DFT results

transition-state theory on r²SCAN+rVV10 run on non-crystalline SiCN hydrogenated to 39 at.% H (cell formula Si₃₆N₂₂C₂₈H₅₄), reaction Si-CH3 + HF → Si-F + CH4 of one molecule with one Si-CH3 bond, for one representative 1.86 Å Si–C bond, attacked Si coordinated by 3 N and 1 C, leaving C by 3 H and 1 Si, at 109°, 112° and 113° to the breaking bond (remark: not checked against measurements; the glass is a bond-switching model; no tunnelling or back reaction) finished: log10 of the attempt frequency in s⁻¹ at 900 °C, including the zero-point energy factor = 13.2